r²SCAN run on Zr4CN3 [Pm-3m], (210) surface, ending in Zr2CN over Zr2N2 and, on the other side, ending in Zr2N2 over Zr2CN finished: mean surface energy = 2.37 J/m², mean tensile surface stress averaged over directions = 1.7 N/m
r²SCAN run on Ba2CePtO6 (100) [Fm-3m], top layer O, then 2 Ba and, on the other side, top layer CePtO4, then O finished: mean surface energy = 1.15 J/m², filled surface states above valence top = 0.35 eV, empty surface states below conduction bottom = 0.63 eV, mean tensile surface stress averaged over directions = 1.6 N/m
r2SCAN+rVV10 run on CdZnTe2 (10-12) [P3m1], top layer a half-occupied layer of Zn, then Te finished: mean surface energy = 0.50 J/m², mean tensile surface stress averaged over directions = 0.0 N/m
r²SCAN run on Cu2CdGeSe2S2 (001) [C2], top layer a half-occupied layer of Cd, then Se finished: mean surface energy = 0.53 J/m², mean tensile surface stress averaged over directions = 0.0 N/m